At the harmonic transition-state theory on r2SCAN+rVV10//rev-vdW-DF2 level, the bond-breaking step IrF<sub>6</sub>* → IrF<sub>5</sub>* + F* on boron-precovered iridium (211), 3.7 B nm⁻² (surface cell area 1.09 nm²) (remark: the same calculation in rev-vdW-DF2 missed its lab check on clean surfaces' barriers; may be too fast, as any rise to the separated fragments isn't counted; further bonds break past the saddle) shows a log10(k<sub>f</sub>/s⁻¹) at 200 °C of 11.7, a log10(k<sub>f</sub>/s⁻¹) at 300 °C of 12.0, a log10(k<sub>f</sub>/s⁻¹) at 400 °C of 12.2 and a log10 of the probability of reaction per surface impingement from the gas at 300 °C of 0.0.
At the harmonic transition-state theory on optB88-vdW//rev-vdW-DF2 level, the reaction Ru(cod)(CO)3* → Ru(cod)(CO)2* + CO* on Ru(0001) precovered with 10.1 H per nm² (1.59 nm² cell, cod: 1,5-cyclooctadiene) (remark: the same calculation in rev-vdW-DF2 missed its lab check on clean surfaces' barriers; a bond is so stretched that an adsorbate may be little more than its pieces; a ligand is bound by another atom than usual; the search may have missed a lower arrangement of the layer; may be too fast, as any rise to the separated fragments isn't counted) shows a log10(k<sub>f</sub>/s⁻¹) at 200 °C of 12.6, a log10(k<sub>f</sub>/s⁻¹) at 300 °C of 12.6 and a log10(k<sub>f</sub>/s⁻¹) at 400 °C of 12.7.
At the harmonic transition-state theory on rev-vdW-DF2 level, AlH<sub>3</sub>(N(CH<sub>3</sub>)<sub>3</sub>)* → AlH<sub>3</sub>* + N(CH<sub>3</sub>)<sub>3</sub>* on Mo(110) precovered with 10.7 F per nm² (surface cell area 1.12 nm²) (remark: this method missed its lab check on clean surfaces' barriers; the layer rearranges into a higher form than its reference, and a lower one may exist; an adsorbed state may be short-lived; it may split as it lands; the layer has a lower arrangement that the search missed; the barrier may be too high, as the path starts above the reactants' lowest state; only an estimate, as no saddle converged; may be too fast, as any rise to the separated fragments isn't counted) shows a log10(k<sub>f</sub>/s⁻¹) at 200 °C of -6.1, a log10(k<sub>f</sub>/s⁻¹) at 300 °C of -2.6 and a log10(k<sub>f</sub>/s⁻¹) at 400 °C of -0.2.
At the harmonic transition-state theory on RPBE//rev-vdW-DF2 level, the reaction Co(iPr-dad)2* → Co(iPr-dad)* + iPr-dad* on Co/Si-terminated CoSi(100) precovered with 20.5 Co per nm² (1.56 nm² cell, iPr-dad: 1,4-diisopropyl-1,4-diazabutadiene) (remark: may include the slab's own magnetism; the barrier may be far too high, as the path may not begin at the reactant's lowest pose; the surface itself rearranges; DFT didn't follow the whole path; may be too fast, as any rise to the separated fragments isn't counted) shows a log10(k<sub>f</sub>/s⁻¹) at 200 °C of -14.2, a log10(k<sub>f</sub>/s⁻¹) at 300 °C of -9.5 and a log10(k<sub>f</sub>/s⁻¹) at 400 °C of -6.2.